According to SevenNet-l3i5 (machine-learned potential), trigonal MgZnO2 (P3m1, trigonal) (P3m1 ordering, 50% unlike pairs) has an energy difference ΔE with respect to the P3m1 arrangement having 17% dissimilar-atom pairs of -5.284 meV atom⁻¹.